DFT results

Compound & Space group & Theory & Result \\
\hline
monoclinic Li₃Y₂PuTe₆ & C2/m & r²SCAN+rVV10 & conduction-band density-of-states effective mass 13 m_0; effective density of states in the conduction band at 300 K 1.2e+21 per cm³; spacing of the two lowest conduction bands in the spin channel of the CBM 0.00 eV; hole effective mass m_h* 0.90 m_0; hole DOS mass m_dh 0.90 m_0; effective DOS N_v (T = 300 K) 2.2e+19 per cm³ \\
cubic LaCu₄In & F-43m & r2SCAN meta-GGA & E(VB) − E(VB−1) 1.46 eV \\
triclinic CrSbO₂F₆ & P-1 & r²SCAN+U+rVV10 & elastic stiffness C45 -1.9 GPa; elastic stiffness C46 -0.9 GPa; elastic stiffness C56 3.3 GPa \\
monoclinic K₂SrThS₄ & P2/m & r²SCAN+rVV10 & elastic stiffness C44 25.5 GPa; elastic stiffness C55 23.4 GPa; elastic stiffness C66 29.4 GPa; elastic stiffness C15 -6.4 GPa; elastic stiffness C25 8.1 GPa; elastic stiffness C35 -0.7 GPa \\